Calculated properties

According to r2SCAN meta-GGA, B2 ZrCo (Pm-3m) (no spin) has a density of 7.89 g/cm³, a cohesive energy of 5.31 eV/atom and a states at Fermi level of 1.165 per eV per atom. When ZrCo (Pm-3m) is measured, the density is 7.7 g/cm³.